Compound; Symmetry; observed; Functional; Result
Cl₂F₂Sn; Cmce; -; r²SCAN+rVV10; formation enthalpy -1.96 eV per atom
Th3Al3Si; Imm2; -; DFT (r2SCAN); cell volume per atom 24.8 Å³ per atom
Ba₂O₆PaY; Fm-3m; -; r²SCAN+rVV10; cell volume per atom 16.9 Å³ per atom
Cl₃NaSn; Pna2₁; -; DFT (r2SCAN); high-frequency dielectric constant ε_∞ (r2SCAN) 3.63
MgAl3; Pm-3m; -; isotropic Eliashberg theory in r²SCAN; r2SCAN-based critical temperature within the isotropic Migdal–Eliashberg formalism 0.4 K
Ag₂BaMgO₈V₂; P-3; -; DFT (r2SCAN); cell volume per atom 13.5 Å³ per atom
CeMg2Si2-type As₂BaPd₂; -; -; DFT (r2SCAN); r2SCAN resistivity of a square wire of width 8 nm at 300 K 36.8 μΩ cm
LaN₂; Immm; -; DFT-PBEsol; cell volume per atom 15.1 Å³ per atom
O₂Ti(B); C2/m; density 3.73 g/cm³ (TiO2(B), monoclinic); vdW-DF3-opt2; calculated density 3.70 g/cm^3
Mg2Al2Se4S; P-3m1; -; a model fitted to full electron-phonon transport (PBEsol, on bands fitted to HSE06's, with spin-orbit coupling); p-type PF_max (averaged over directions, model fitted to full electron-phonon matrix elements) 2.2 μW/(cm K²)
CaSe₄Y₂; P2/m; -; r²SCAN+rVV10; net spin moment 0.00 μ_B/atom
PbSeO3; R3m; PbSeO3 (P21/m): band gap 3.17 eV; hybrid DFT (HSE06); calculated band gap E_g 3.43 eV